First-principles data

Task: estimate the optB88-vdW//rev-vdW-DF2 result for the reaction Rh(Cp)* + O* → Rh(cyclo[CCHCHCHCH])* + OH* on Rh(111) (remark: this method puts whole depositions too far uphill).
Answer: energy change of the surface reaction, each species adsorbed on its own 0.33 eV